Calculated properties

SnS-type Janus monolayer SiGeSe2 having Si–Se atoms on the top face and Ge–Se atoms on the bottom face, in a form with the polar displacement along the diagonal, on its own relaxed lattice
functional: DFT (PBEsol)
remark: not checked against measurements; the gap closes, so it's sensitive to the k-mesh
energy relative to the polar form: 12.70 meV per 4-atom cell

layer of F atoms adsorbed on the (0001) surface of Ti5Si3 terminated by Si and Ti, 4.2 F atoms/nm²
functional: RPBE on rescaled rev-vdW-DF2 geometries
remark: the same calculation in rev-vdW-DF2 missed its lab check on pure metals
mean adsorption energy per F atom (F taken from gaseous HF minus ½ H2, negative if exothermic): -1.79 eV

HfB2 (space group P6/mmm), Os on B's site
functional: PBEsol on r2SCAN geometries
remark: not checked against measurements; may not be converged with the cell's size
solution energy (against bulk Os and bulk B): 7.15 eV

an extra Ag atom in amorphous SiO2 of ordinary density, built by bond switching, charge 0, mean over cells' lowest sites
functional: DFT (r2SCAN)
remark: the glass is a bond-switching model
Bader charge of Ag: 0.10 e
net spin moment: 1 μB

wurtzite GaN (space group P63mc), Ca on Ga's site, charge 0, spin 1/2, about Cs symmetry, nucleus: Ga with 4 N at 1.93 to 1.95 Å, 3.38 Å from the atom with the most spin
functional: hybrid DFT (HSE06)
quadrupole coupling eQVzz/h of ⁶⁹Ga: -3.85 MHz
field-gradient asymmetry η: 0.32
net spin on the atom (in its Voronoi cell): -0.002 electrons
net s spin on the atom (in its PAW sphere): -0.001 electrons
net p spin on the atom (in its PAW sphere): -0.001 electrons

cubic ScAl (space group Pm-3m), vacancy-mediated migration of rhenium, starting from Re on Sc's site and a vacancy of Sc, whose lowest pair has Re moved to Al's site
functional: optB86b-vdW on r2SCAN geometries
remark: the same calculation in r2SCAN missed its lab check
activation energy of diffusion at a fixed vacancy concentration: 1.19 eV

gallium arsenide, nitrogen–hydrogen complex (N_As–H_i), charge 0, spin 1/2, about C3v symmetry, nucleus: Ga with 1 H at 2.19 Å and 3 As at 2.43 Å, with the most spin
functional: DD-PBE0 on HSE06 geometries
remark: the isotropic part lacks core polarization
isotropic ⁶⁹Ga hyperfine coupling a: 1067 MHz
axial ⁶⁹Ga hyperfine coupling b (A∥ = a + 2b): 91.6 MHz

pristine β-Si3N4(10-10), etch step ClF3(g) → ClF2 (on 2 N) + F (on 1 Si), with the surface's N-Si and N-Si parted (ClF3 breaking its Cl-F bond), 1.32 nm² cell
functional: r2SCAN+rVV10
remark: charges from the smooth valence density
total Bader charge of the atoms that came from the gas (with the products adsorbed): -0.90 e

hydroxylated anatase TiO2(001) surface (4.7 terminal OH/nm²), surface O atom (bonded to H and 2 Ti; 1.4 Å below the adsorbate-free surface's top heavy atom) beside intact adsorbed Hf(NMe2)4, coverage 0.78 per nm²
functional: HSE06 ΔSCF on r2SCAN+rVV10 geometries
remark: its lab check passed, but had no case like this; the real surface's full reconstruction is left out; at best metastable, as a reacted form is lower
core-level O 1s binding energy (from the vacuum level of the adsorbate-free surface, calibrated to one measured line): 536.66 eV
core-level O 1s binding-energy shift (relative to the substrate's own line): 0.91 eV

HfZrO4 (space group Pc), La on Zr's site next to Ti on Hf's site, polar orthorhombic phase, Hf and Zr in alternate (001) planes, charge -2, spin 1/2, about C1 symmetry, nucleus: O with 1 Hf at 2.08 Å, 2 Zr at 2.08 to 2.19 Å and 1 Ti at 2.48 Å, 2.48 Å from the atom with the most spin
functional: hybrid DFT (HSE06)
principal ¹⁷O hyperfine value (smallest in size): -2.09 MHz
principal ¹⁷O hyperfine value (middle in size): -2.16 MHz
principal ¹⁷O hyperfine value (largest in size): -4.99 MHz
core-polarization part of the isotropic ¹⁷O hyperfine coupling: 0.09 MHz

Ga-doped antipolar orthorhombic Pbca Hf0.5Zr0.5O2 with 12.5% Ga on the cation sites and 3.12% charge-compensating O vacancies on the O sites, clamped to the polar phase's (111) plane at 0% biaxial strain, in its own lowest orientation, one quasi-random Hf14Zr14Ga4O62 cell
functional: r2SCAN+rVV10
remark: not checked against measurements
shortest edge of the pseudocubic cell: 5.000 Å
middle edge of the pseudocubic cell: 5.053 Å
longest edge of the pseudocubic cell: 5.228 Å

cubic niobium carbide (space group Fm-3m), vacancy-mediated migration of silicon, on C's site, paired with a vacancy of C
functional: RPBE on r2SCAN geometries
remark: the same calculation in r2SCAN missed its lab check; the ideal crystal is unstable in this method
activation energy of diffusion at a fixed vacancy concentration: 2.28 eV

hydroxyl-covered monoclinic HfO2(001) with a bridging OH density of 7.6 × 10¹⁴ cm⁻², surface Hf atom (bonded to 6 O, and to F of the adsorbate; 1.5 Å below the adsorbate-free surface's top heavy atom) beside reacted MoF6 (split into F5MoO (with O from the slab, on Hf) and F (on Hf)), coverage 0.95 per nm²
functional: HSE06 ΔSCF on r2SCAN+rVV10 geometries
remark: its lab check passed, but had no case like this; its calibration, in a metal, may not carry over; other products may be lower; less sure for a transition metal in a compound
core-level Hf 4f7/2 binding energy (from the vacuum level of the adsorbate-free surface, calibrated to one measured line): 21.99 eV

amorphous Ga-Zn mixed oxide with a molar Ga-to-Zn ratio of 1:5, metal with the most spin at an O vacancy holding one H (charge 0; with one electron trapped on metals)
functional: HSE06 on r2SCAN geometries
remark: not checked against measurements; a learned potential made the glass; this method's Ga and In couplings were 30 to 70% too small in two measured radicals; the isotropic part lacks core polarization; such forms are almost never the stable ones; some sites may ionize in a larger cell; some sites aren't minima in HSE06
isotropic ⁶⁹Ga hyperfine coupling (mean over 13 sites where that is Ga): 1972 MHz
isotropic ⁶⁹Ga hyperfine coupling (lowest of 13 sites where that is Ga): 878 MHz
isotropic ⁶⁹Ga hyperfine coupling (highest of 13 sites where that is Ga): 3572 MHz
scatter (1σ) of the isotropic ⁶⁹Ga hyperfine coupling (over 13 sites where that is Ga): 799 MHz

gas-phase ion-pair formation e⁻ + CoMe(CO)3 → CoMe(CO)2⁻ + CO⁺ + e⁻
functional: CCSD(T)//ωB97X-D3(BJ)
remark: not checked against measurements; some of this molecule's thresholds have a large triples correction; a ground state's spin is unsure
thermochemical threshold energy at 0 K: 14.05 eV

layer of N atoms adsorbed on the (210) surface of TiSi terminated by Si and Ti, axes b < c < a, 10.3 N atoms/nm²
functional: RPBE on rescaled rev-vdW-DF2 geometries
remark: the same calculation in rev-vdW-DF2 missed its lab check on pure metals; the layer reconstructs the surface, and other reconstructions may be lower; metastable, as a structure with one of the layer's atoms under the surface lies lower
mean adsorption energy per N atom (N taken from gaseous NH3 minus 3/2 H2, negative if exothermic): 0.20 eV